## Ta$_2$S$_9$ (space group #2)
HSE06 results
calculated minimum direct band gap: 1.75 eV

## FeGa2Se4 (space group P-42m)
r2SCAN results
maximum atomic magnetic moment μ$_{max}$: 3.31 μB
magnetization: 0.00 T
energy of the lowest non-ferromagnetic order relative to the ferromagnetic state: -24 meV per magnetic atom

## InMg$_2$AgTe$_4$ (space group #121)
Boltzmann equation in r2SCAN+rVV10 results
r2SCAN BTE coherent share of κ$_{lat}$ at room temperature: 2.87 %
ratio of maximum to minimum directional lattice thermal conductivity at room temperature from the Boltzmann transport equation with the r2SCAN functional: 1.07
worst-direction phonon thermal conductivity k$_{ph}$ at room temperature (Boltzmann transport, r2SCAN): 2.37 W/(m K)
mean ratio of phonon line width to phonon frequency at room temperature (DFT-BTE, r2SCAN): 1.68 %
mean phonon thermal conductivity κ$_{ph}$ at room temperature calculated using r2SCAN with van der Waals corrections: 2.47 W/(m K)

## CrGeO4 (space group I41md)
HSE06 results
calculated bandgap energy: 1.11 eV